First-principles data

TiGe3Te8 (space group P2) was studied in MACE-MPA-0 (machine-learned potential) (remark: doubtful: the cell and its end members may not have kept one structure), where its alloy formation enthalpy from the Pbcn parent compounds GeTe2 and TiTe2 equals 8.222 meV atom⁻¹. Within DFT (r2SCAN), Ti3GeTe8 (space group P2) (remark: doubtful: the cell and its end members may not have kept one structure) is found to have an alloy formation enthalpy from the Pbcn parent compounds GeTe2 and TiTe2 of 27.49 meV atom⁻¹.